First-principles data

- wurtzite Al0.67Sc0.33N with Ca on 2.08% of the cation sites and O on 2.08% of the anion sites, stress-free, one quasi-random Al31Sc16CaN47O cell: DFT-PBEsol (remark: not checked against measurements) lattice parameter a 3.285 Å, c-axis lattice parameter 4.963 Å